DFT results

formula & symmetry & case & theory & remark & result \\
\hline
CrTiCN & Cm & - & GGA-PBEsol & - & density of states within about 0.4 eV of the Fermi level 0.400 states/eV per atom; largest spin moment on one atom 1.722 μB \\
LuCu$_{4}$Al$_{8}$ & I4/mmm & +1% biaxial strain in the (001) plane, other dimensions held & GGA-PBE & - & density of states within about 0.4 eV of the Fermi level 0.282 states/eV per atom; energy relative to the unstrained cell 2.091 meV/atom; mean in-plane stress, positive in tension 2.347 GPa \\
Pt2AlO4 & Fd-3m & - & LDA & doubtful & density of states within about 0.4 eV of the Fermi level 0.986 states/eV per atom \\
TiCo$_{6}$Ge$_{6}$ & P6/mmm & +2% biaxial strain in the (11-20) plane, other dimensions held & GGA-PBEsol & - & density of states within about 0.4 eV of the Fermi level 0.864 states/eV per atom; energy relative to the unstrained cell 14.09 meV/atom; mean in-plane stress, positive in tension 8.946 GPa \\
TaHfPt$_{2}$Te$_{8}$ & P2/m & - & GGA-PBEsol & - & density of states within about 0.4 eV of the Fermi level 0.589 states/eV per atom \\
Ti$_{3}$CN$_{2}$ & Cmcm & - & GGA-PBEsol & - & density of states within about 0.4 eV of the Fermi level 0.344 states/eV per atom; energy relative to the Cmmm order -0.997 meV/atom \\
Sc$_{2}$Pt$_{8}$GaSb & R3m & at 12 GPa & GGA-PBEsol & - & density of states within about 0.4 eV of the Fermi level 0.453 states/eV per atom \\
Cr$_{3}$Hf$_{2}$ZrN$_{6}$ & Amm2 & - & GGA-PBE & - & density of states within about 0.4 eV of the Fermi level 0.299 states/eV per atom; spin polarisation near the Fermi level 7.84 %; largest spin moment on one atom 2.959 μB \\